DFT results

Q: What does PBEsol on rescaled r2SCAN geometries give for one S atom captured by the Ta monovacancy in tantalum disilicide in P6_222 (S neighboring 5 Si and 1 Ta, vacancy creation included, reference states: S2(g) for added S, elemental tantalum for removed Ta) (remark: not checked against measurements)?
A: The E_sol (no ZPE) is 3.44 eV and the zero-point-corrected dissolution energy (zero-point term from r²SCAN) is 3.47 eV.